DFT results

With DFT (LDA), we obtain for the tetragonal Ti₄IrAu (110) surface (P4/mmm) (8.6 Å film) (remark: doubtful: it includes the strain energy of another functional's geometry) an E_surf of 2.53 J/m^2. Calculations on the orthorhombic MnBiSe₂Br (001) surface (Pnma) (12.7 Å film) with MACE-MPA-0 (machine-learned potential) (remark: not the ground state) yield an E_surf of 0.25 J/m^2. With r2SCAN+rVV10, we obtain for the monoclinic NiCu₂Al₂ (010) surface (Cm) (5.3 Å film) an E_surf of 2.11 J/m^2. With DFT (PBEsol), we obtain for the (110) surface of IrCo2Ga (F-43m) (4.1 Å film) an E_surf of 2.00 J/m^2. With SOGGA, we obtain for the (001) surface of NaMoF6 (Fm-3m) (12.6 Å film) (remark: doubtful: it includes the strain energy of another functional's geometry) an E_surf of 0.08 J/m^2. Calculations on the tetragonal BaAg₄Sb₂ (100) surface (P4₂/mnm) (4.2 Å film) with hybrid DFT (HSE06) (remark: doubtful: it includes the strain energy of another functional's geometry) yield an E_surf of 0.62 J/m^2. With DFT (LDA), we obtain for the monoclinic ZrCoSi (010) surface (P2₁/m) (7.5 Å film) (remark: doubtful: it includes the strain energy of another functional's geometry) an E_surf of 2.75 J/m^2. With hybrid DFT (HSE06), we obtain for the monoclinic CsAsH (010) surface (C2/m) (5.6 Å film) an E_surf of 0.23 J/m^2.